Np2Se3S (Pmma) was studied in r²SCAN+rVV10, where its mass density equals 8.46 g/cm3, its signed distance to the hull of all other phases (positive above) equals -3 meV atom⁻¹, its E_coh equals 5.20 eV atom⁻¹ and its DOS(EF) equals 0.52 per eV per atom.
CFTS (Cu2FeSnS4) (I-42m) was studied in a test of r²SCAN's magnetic order (no splitting calculated), where its HSE06 mean altermagnetic band splitting equals 0.000 eV.